Computed values

The (10-11) surface plane of zirconium dibromide (ZrBr2) in No. 148 (14.5 Å film) was studied in r2SCAN+D3(BJ), where its conduction band minimum below the vacuum level equals 4.41 eV.

Within SCAN+rVV10, the (100) surface plane of Rb2KTcO4 in No. 82 (15.8 Å film) is found to have a conduction band minimum below the vacuum level of 2.50 eV.

Within DFT (PBEsol), the (110) surface plane of Cs3Au2Br in No. 123 (11.9 Å film) is found to have a conduction band minimum below the vacuum level of 1.95 eV.

The (001) surface plane of LaAl3O6 in No. 15 (5.4 Å film) was studied in MS1, where its conduction band minimum below the vacuum level equals 1.27 eV.